Relaxed structures from a DFT study of interstitial Ag at the 90° Shockley partial in Si (Fd-3m)

They can include metastable forms and reference structures, such as a clean host or a free molecule. Learned potentials proposed many of the starting structures, and made any amorphous part.

The defect in the dipole's cell (AgSi576, charge +1), relaxed in r2SCAN:
577
Lattice="18.8433 -18.9121 -0.0004 21.0148 18.9121 -0.0003 0 0 15.3992" pbc="T T T"
Si 23.084 -12.991 0.045
Si 18.676 -12.199 0.042
Si 25.256 -12.159 0.035
Si 11.932 -9.839 0.036
Si 14.173 -9.043 0.002
Si 9.706 -5.784 0.05
Si 30.764 3.421 0.045
Si 26.252 9.067 0.001
Si 28.492 9.864 0.035
Si 15.173 12.165 0.035
Si 21.754 12.213 0.042
Si 17.346 12.997 0.044
Si 21.011 -16.151 0.106
Si 16.575 -15.344 0.093
Si 16.462 -12.985 0.05
Si 7.475 -6.65 0.055
Si 9.696 -3.369 0.07
Si 31.791 -2.913 0.12
Si 5.068 -2.746 0.113
Si 35.385 2.754 0.097
Si 8.647 2.897 0.129
Si 4.343 3.569 0.104
Si 30.718 5.831 0.056
Si 32.958 6.674 0.053
Si 23.969 13.001 0.052
Si 17.25 15.348 0.1
Si 23.872 15.361 0.097
Si 19.425 16.16 0.106
Si 37.958 -0.394 0.196
Si 2.484 0.404 0.199
Si 4.74 -0.391 0.265
Si 35.702 0.398 0.259
Si 31.356 -0.632 0.526
Si 9.09 0.619 0.534
Si 29.022 -0.714 1.345
Si 11.359 0.628 1.422
Si 15.741 -0.395 1.686
Si 22.398 -0.387 1.744
Si 18.002 0.396 1.747
Si 24.656 0.408 1.672
Si 26.367 -5.935 1.839
Si 26.415 -3.597 1.797
Si 13.148 -3.471 1.823
Si 19.896 -3.541 1.821
Si 28.646 -2.972 1.8
Si 15.448 -2.74 1.816
Si 22.132 -2.736 1.809
Si 18.281 2.744 1.811
Si 24.937 2.753 1.812
Si 11.775 2.91 1.782
Si 27.224 3.509 1.824
Si 13.989 3.595 1.799
Si 20.515 3.553 1.822
Si 14.053 5.933 1.839
Si 15.301 -9.827 1.932
Si 21.946 -9.845 1.916
Si 28.521 -9.799 1.862
Si 17.532 -9.049 1.918
Si 24.142 -9.041 1.905
Si 30.742 -6.791 1.857
Si 17.56 -6.687 1.874
Si 24.16 -6.698 1.862
Si 13.086 -5.851 1.88
Si 19.793 -5.899 1.863
Ag 29.754 1.655 1.866
Si 20.626 5.911 1.864
Si 27.328 5.886 1.881
Si 16.258 6.702 1.862
Si 22.858 6.705 1.874
Si 9.686 6.797 1.858
Si 16.282 9.046 1.905
Si 22.896 9.068 1.918
Si 11.905 9.805 1.862
Si 18.477 9.853 1.917
Si 25.127 9.853 1.932
Si 17.703 -16.142 2.031
Si 19.898 -15.348 2.024
Si 13.106 -12.989 1.988
Si 19.789 -12.992 1.974
Si 15.335 -12.195 1.972
Si 21.986 -12.198 1.964
Si 10.815 -9.02 1.963
Si 10.827 -6.615 1.963
Si 32.922 -5.989 1.966
Si 6.318 -5.883 1.986
Si 32.868 -3.658 2.041
Si 6.245 -3.511 2.025
Si 35.001 -2.773 2.038
Si 8.466 -2.647 2.031
Si 5.439 2.769 2.04
Si 34.28 3.561 2.026
Si 7.568 3.661 2.041
Si 7.508 5.992 1.967
Si 29.588 6.643 1.968
Si 29.608 9.047 1.963
Si 18.444 12.207 1.964
Si 25.106 12.223 1.971
Si 20.64 13.004 1.973
Si 20.538 15.359 2.023
Si 22.734 16.153 2.03
Si 1.415 -0.399 2.118
Si 39.022 0.41 2.117
Si 32.077 2.707 2.073
Si 34.661 -0.427 2.212
Si 5.806 0.423 2.214
Si 8.086 -0.31 2.394
Si 32.388 0.311 2.388
Si 12.372 -0.304 3.417
Si 27.987 0.297 3.458
Si 25.7 -0.406 3.58
Si 14.666 0.406 3.587
Si 16.55 -3.538 3.747
Si 23.191 -3.535 3.739
Si 18.811 -2.75 3.743
Si 25.414 -2.751 3.718
Si 12.024 -2.645 3.74
Si 19.077 -0.399 3.679
Si 21.331 0.41 3.679
Si 14.995 2.749 3.715
Si 21.597 2.761 3.745
Si 17.217 3.54 3.739
Si 10.773 3.757 3.733
Si 18.64 -9.839 3.849
Si 25.225 -9.825 3.835
Si 27.422 -9.052 3.789
Si 20.855 -9.048 3.837
Si 14.198 -6.663 3.809
Si 20.882 -6.691 3.794
Si 27.424 -6.732 3.77
Si 29.647 -6.067 3.774
Si 16.453 -5.9 3.794
Si 23.096 -5.89 3.782
Si 29.665 -3.763 3.757
Si 28.315 2.689 3.795
Si 23.855 3.556 3.751
Si 17.322 5.896 3.782
Si 23.963 5.918 3.795
Si 10.779 6.062 3.771
Si 12.998 6.738 3.769
Si 19.536 6.701 3.794
Si 26.215 6.687 3.814
Si 13.003 9.057 3.789
Si 19.57 9.059 3.837
Si 15.199 9.832 3.835
Si 21.784 9.854 3.848
Si 16.463 -12.984 3.905
Si 23.084 -12.991 3.895
Si 18.677 -12.198 3.893
Si 25.256 -12.159 3.886
Si 11.932 -9.84 3.887
Si 14.172 -9.043 3.853
Si 7.475 -6.649 3.906
Si 9.706 -5.784 3.9
Si 9.696 -3.368 3.92
Si 30.717 5.823 3.902
Si 32.956 6.673 3.91
Si 26.252 9.067 3.854
Si 28.492 9.864 3.888
Si 15.173 12.165 3.887
Si 21.754 12.213 3.892
Si 17.346 12.997 3.896
Si 23.969 13.001 3.902
Si 23.872 15.361 3.947
Si 21.011 -16.151 3.957
Si 16.577 -15.343 3.953
Si 31.788 -2.89 3.976
Si 5.068 -2.746 3.963
Si 2.484 0.404 4.05
Si 35.387 2.757 3.981
Si 8.647 2.897 3.978
Si 30.748 3.41 3.956
Si 4.343 3.569 3.954
Si 17.25 15.348 3.958
Si 19.425 16.16 3.957
Si 4.74 -0.391 4.115
Si 37.957 -0.394 4.051
Si 35.703 0.399 4.12
Si 31.351 -0.61 4.378
Si 9.09 0.619 4.384
Si 29.079 -0.618 5.272
Si 11.359 0.628 5.272
Si 15.741 -0.395 5.536
Si 24.663 0.407 5.544
Si 28.648 -2.899 5.638
Si 22.403 -0.387 5.599
Si 18.002 0.396 5.598
Si 11.775 2.91 5.632
Si 13.989 3.595 5.648
Si 28.521 -9.799 5.712
Si 30.742 -6.795 5.711
Si 17.559 -6.69 5.724
Si 24.164 -6.693 5.712
Si 13.085 -5.851 5.73
Si 19.792 -5.9 5.714
Si 26.37 -5.925 5.689
Si 26.432 -3.586 5.65
Si 13.148 -3.471 5.673
Si 19.896 -3.541 5.672
Si 15.448 -2.74 5.666
Si 22.132 -2.736 5.662
Si 18.28 2.744 5.661
Si 24.952 2.754 5.671
Si 27.24 3.516 5.735
Si 20.514 3.553 5.674
Si 14.053 5.933 5.689
Si 20.626 5.911 5.714
Si 27.333 5.89 5.739
Si 16.258 6.702 5.712
Si 22.858 6.706 5.726
Si 9.686 6.797 5.707
Si 11.905 9.802 5.713
Si 13.096 -13.012 5.84
Si 19.79 -12.991 5.825
Si 15.323 -12.205 5.822
Si 21.987 -12.197 5.814
Si 15.296 -9.835 5.782
Si 21.948 -9.843 5.767
Si 17.528 -9.053 5.768
Si 10.816 -9.019 5.814
Si 24.144 -9.037 5.755
Si 10.828 -6.615 5.813
Si 32.919 -5.985 5.816
Si 6.318 -5.883 5.836
Si 7.508 5.992 5.817
Si 29.596 6.64 5.822
Si 16.282 9.046 5.755
Si 29.61 9.044 5.814
Si 22.896 9.068 5.768
Si 18.477 9.853 5.767
Si 25.127 9.854 5.783
Si 18.444 12.206 5.815
Si 25.106 12.224 5.821
Si 20.64 13.004 5.824
Si 17.707 -16.141 5.886
Si 19.901 -15.346 5.876
Si 32.864 -3.653 5.891
Si 6.245 -3.511 5.875
Si 34.993 -2.762 5.889
Si 8.466 -2.647 5.881
Si 31.971 2.653 5.903
Si 5.439 2.769 5.89
Si 34.189 3.529 5.879
Si 7.568 3.66 5.891
Si 20.538 15.359 5.875
Si 22.734 16.153 5.881
Si 1.416 -0.399 5.969
Si 39.024 0.411 5.97
Si 34.628 -0.415 6.064
Si 5.806 0.422 6.064
Si 8.086 -0.31 6.244
Si 32.346 0.313 6.246
Si 12.372 -0.304 7.266
Si 28.046 0.313 7.262
Si 25.751 -0.398 7.435
Si 14.665 0.406 7.436
Si 19.076 -0.4 7.529
Si 21.33 0.41 7.53
Si 27.423 -9.051 7.639
Si 20.884 -6.69 7.643
Si 27.425 -6.731 7.618
Si 29.645 -6.055 7.62
Si 16.452 -5.901 7.644
Si 23.099 -5.887 7.632
Si 29.654 -3.75 7.586
Si 16.55 -3.538 7.597
Si 23.2 -3.531 7.589
Si 18.811 -2.751 7.593
Si 25.422 -2.74 7.566
Si 12.024 -2.645 7.59
Si 14.994 2.749 7.565
Si 28.402 2.652 7.606
Si 21.598 2.761 7.595
Si 17.216 3.539 7.589
Si 23.857 3.554 7.603
Si 10.773 3.757 7.582
Si 17.322 5.895 7.632
Si 23.965 5.917 7.645
Si 10.78 6.062 7.62
Si 12.998 6.737 7.619
Si 19.535 6.701 7.644
Si 13.003 9.057 7.64
Si 23.085 -12.991 7.745
Si 18.674 -12.2 7.743
Si 25.257 -12.158 7.735
Si 11.931 -9.844 7.737
Si 18.639 -9.84 7.698
Si 25.226 -9.825 7.684
Si 14.17 -9.045 7.702
Si 20.854 -9.048 7.686
Si 14.198 -6.665 7.659
Si 9.706 -5.784 7.75
Si 26.217 6.69 7.668
Si 19.57 9.059 7.687
Si 26.252 9.069 7.705
Si 15.199 9.833 7.684
Si 21.784 9.854 7.698
Si 28.493 9.864 7.738
Si 15.172 12.166 7.735
Si 21.754 12.214 7.742
Si 17.344 13 7.745
Si 21.012 -16.151 7.808
Si 16.561 -15.346 7.798
Si 16.459 -12.987 7.753
Si 7.475 -6.65 7.756
Si 9.696 -3.368 7.77
Si 31.78 -2.89 7.827
Si 5.068 -2.746 7.813
Si 35.365 2.758 7.816
Si 8.648 2.897 7.828
Si 30.731 3.386 7.78
Si 4.344 3.569 7.805
Si 30.721 5.802 7.754
Si 32.952 6.669 7.757
Si 23.969 13.002 7.752
Si 17.246 15.353 7.805
Si 23.872 15.361 7.798
Si 19.422 16.162 7.806
Si 37.95 -0.393 7.899
Si 2.485 0.404 7.9
Si 4.741 -0.391 7.966
Si 35.693 0.402 7.965
Si 31.337 -0.612 8.234
Si 9.09 0.619 8.233
Si 29.064 -0.621 9.113
Si 11.359 0.628 9.122
Si 15.739 -0.396 9.386
Si 22.409 -0.386 9.445
Si 18 0.396 9.447
Si 24.671 0.406 9.382
Si 26.37 -5.926 9.538
Si 26.432 -3.588 9.497
Si 13.147 -3.472 9.522
Si 19.898 -3.541 9.521
Si 28.647 -2.902 9.482
Si 15.447 -2.741 9.515
Si 22.134 -2.735 9.51
Si 18.279 2.744 9.51
Si 24.967 2.751 9.514
Si 11.775 2.91 9.482
Si 27.267 3.488 9.525
Si 13.989 3.595 9.498
Si 20.513 3.553 9.522
Si 14.053 5.933 9.539
Si 15.296 -9.836 9.631
Si 21.947 -9.844 9.616
Si 28.521 -9.799 9.561
Si 17.528 -9.053 9.618
Si 24.143 -9.038 9.604
Si 30.74 -6.79 9.556
Si 17.559 -6.69 9.574
Si 24.164 -6.694 9.561
Si 13.085 -5.852 9.579
Si 19.792 -5.9 9.563
Si 20.626 5.911 9.564
Si 27.338 5.869 9.58
Si 16.258 6.702 9.561
Si 22.858 6.706 9.574
Si 9.687 6.797 9.557
Si 16.282 9.045 9.603
Si 22.896 9.068 9.618
Si 11.904 9.806 9.561
Si 18.477 9.854 9.616
Si 25.126 9.856 9.633
Si 17.699 -16.141 9.73
Si 19.896 -15.347 9.723
Si 13.095 -13.014 9.686
Si 19.788 -12.992 9.673
Si 15.321 -12.206 9.671
Si 21.986 -12.198 9.663
Si 10.815 -9.021 9.662
Si 10.827 -6.617 9.662
Si 32.918 -5.985 9.665
Si 6.318 -5.882 9.686
Si 32.862 -3.654 9.738
Si 6.246 -3.511 9.724
Si 34.99 -2.76 9.738
Si 8.466 -2.647 9.731
Si 31.964 2.658 9.736
Si 5.441 2.769 9.739
Si 34.185 3.526 9.725
Si 7.569 3.661 9.741
Si 7.508 5.992 9.666
Si 29.596 6.634 9.665
Si 29.61 9.039 9.663
Si 18.443 12.208 9.663
Si 25.106 12.225 9.671
Si 20.639 13.005 9.673
Si 20.537 15.36 9.723
Si 22.733 16.154 9.73
Si 1.413 -0.398 9.818
Si 39.019 0.411 9.817
Si 34.624 -0.414 9.912
Si 5.808 0.423 9.914
Si 8.087 -0.31 10.094
Si 32.344 0.32 10.09
Si 12.372 -0.304 11.116
Si 28.04 0.313 11.099
Si 25.747 -0.398 11.279
Si 14.665 0.406 11.286
Si 29.652 -3.752 11.431
Si 16.549 -3.538 11.446
Si 23.2 -3.531 11.438
Si 18.81 -2.751 11.442
Si 25.422 -2.741 11.412
Si 12.024 -2.645 11.439
Si 19.075 -0.4 11.376
Si 21.328 0.41 11.373
Si 14.994 2.749 11.415
Si 28.401 2.652 11.43
Si 21.599 2.76 11.441
Si 17.215 3.54 11.438
Si 23.859 3.554 11.439
Si 10.773 3.757 11.433
Si 18.639 -9.84 11.547
Si 25.226 -9.825 11.534
Si 27.423 -9.052 11.488
Si 20.854 -9.048 11.536
Si 14.198 -6.665 11.508
Si 20.884 -6.69 11.493
Si 27.425 -6.732 11.467
Si 29.644 -6.057 11.468
Si 16.452 -5.901 11.493
Si 23.098 -5.887 11.481
Si 17.322 5.896 11.481
Si 23.966 5.916 11.492
Si 10.779 6.062 11.47
Si 12.998 6.738 11.468
Si 19.535 6.701 11.492
Si 26.219 6.685 11.505
Si 13.003 9.058 11.488
Si 19.57 9.059 11.535
Si 15.2 9.831 11.533
Si 21.784 9.855 11.547
Si 16.561 -15.346 11.647
Si 16.459 -12.987 11.601
Si 23.085 -12.991 11.594
Si 18.674 -12.2 11.592
Si 25.257 -12.159 11.585
Si 11.931 -9.845 11.585
Si 14.17 -9.046 11.551
Si 7.475 -6.65 11.605
Si 9.706 -5.784 11.599
Si 9.695 -3.369 11.619
Si 30.729 3.383 11.62
Si 30.721 5.799 11.6
Si 32.951 6.668 11.604
Si 26.253 9.065 11.551
Si 28.493 9.863 11.585
Si 15.173 12.163 11.582
Si 21.754 12.214 11.591
Si 17.344 13 11.594
Si 23.968 13.003 11.601
Si 23.872 15.362 11.647
Si 21.012 -16.151 11.655
Si 31.779 -2.892 11.673
Si 5.068 -2.746 11.662
Si 37.95 -0.393 11.748
Si 2.484 0.404 11.748
Si 35.365 2.757 11.661
Si 8.648 2.897 11.678
Si 4.344 3.569 11.653
Si 17.247 15.352 11.651
Si 19.422 16.162 11.656
Si 4.741 -0.391 11.814
Si 35.692 0.402 11.812
Si 31.338 -0.613 12.076
Si 9.09 0.619 12.084
Si 29.061 -0.626 12.944
Si 11.359 0.628 12.972
Si 15.74 -0.395 13.235
Si 24.658 0.405 13.221
Si 26.43 -3.59 13.344
Si 28.645 -2.904 13.329
Si 22.4 -0.387 13.291
Si 18.001 0.396 13.295
Si 11.775 2.91 13.332
Si 27.244 3.503 13.329
Si 13.989 3.596 13.349
Si 28.52 -9.8 13.411
Si 30.741 -6.792 13.403
Si 17.559 -6.69 13.423
Si 24.163 -6.695 13.41
Si 13.085 -5.851 13.429
Si 19.791 -5.9 13.412
Si 26.37 -5.928 13.387
Si 13.147 -3.471 13.372
Si 19.896 -3.542 13.371
Si 15.448 -2.74 13.365
Si 22.132 -2.736 13.358
Si 18.279 2.745 13.359
Si 24.952 2.75 13.359
Si 20.513 3.553 13.369
Si 14.053 5.934 13.389
Si 20.626 5.912 13.412
Si 27.334 5.879 13.427
Si 16.258 6.703 13.412
Si 22.858 6.706 13.421
Si 9.686 6.797 13.407
Si 11.904 9.804 13.411
Si 13.095 -13.013 13.534
Si 19.79 -12.992 13.522
Si 15.322 -12.206 13.52
Si 21.987 -12.197 13.513
Si 15.296 -9.835 13.48
Si 21.948 -9.843 13.465
Si 17.528 -9.053 13.467
Si 10.815 -9.02 13.51
Si 24.144 -9.038 13.454
Si 10.827 -6.616 13.512
Si 32.921 -5.992 13.512
Si 6.318 -5.883 13.535
Si 7.508 5.992 13.516
Si 29.595 6.637 13.507
Si 16.282 9.046 13.454
Si 29.61 9.042 13.511
Si 22.896 9.068 13.466
Si 18.477 9.853 13.465
Si 25.127 9.854 13.48
Si 18.444 12.207 13.512
Si 25.106 12.224 13.52
Si 20.64 13.004 13.522
Si 17.706 -16.141 13.575
Si 19.9 -15.347 13.571
Si 32.867 -3.662 13.578
Si 6.245 -3.511 13.574
Si 34.993 -2.763 13.587
Si 8.466 -2.647 13.581
Si 31.972 2.646 13.571
Si 5.439 2.769 13.589
Si 34.189 3.526 13.572
Si 7.568 3.66 13.59
Si 20.538 15.359 13.571
Si 22.734 16.154 13.579
Si 1.415 -0.399 13.666
Si 39.024 0.411 13.664
Si 34.629 -0.417 13.761
Si 5.806 0.423 13.763
Si 8.086 -0.31 13.943
Si 32.347 0.309 13.937
Si 28.009 0.299 14.916
Si 12.373 -0.304 14.966
Si 25.72 -0.405 15.121
Si 14.666 0.406 15.136
Si 19.075 -0.399 15.227
Si 21.328 0.41 15.223
Si 27.423 -9.052 15.338
Si 20.882 -6.691 15.342
Si 27.425 -6.732 15.316
Si 29.646 -6.063 15.318
Si 16.453 -5.9 15.343
Si 23.097 -5.89 15.33
Si 29.659 -3.757 15.274
Si 16.55 -3.538 15.296
Si 23.194 -3.534 15.287
Si 18.811 -2.75 15.291
Si 25.417 -2.748 15.259
Si 12.024 -2.645 15.289
Si 14.995 2.749 15.265
Si 28.343 2.677 15.252
Si 21.596 2.761 15.29
Si 17.217 3.54 15.289
Si 23.853 3.556 15.289
Si 10.773 3.757 15.283
Si 17.322 5.896 15.331
Si 23.963 5.918 15.342
Si 10.779 6.062 15.32
Si 12.998 6.738 15.318
Si 19.536 6.701 15.342
Si 13.003 9.058 15.338
Si 18.64 -9.84 15.397
Si 25.226 -9.826 15.383
Si 20.855 -9.048 15.385
Si 14.198 -6.663 15.358
Si 26.216 6.687 15.356
Si 19.57 9.059 15.385
Si 15.199 9.832 15.384
Si 21.784 9.854 15.397
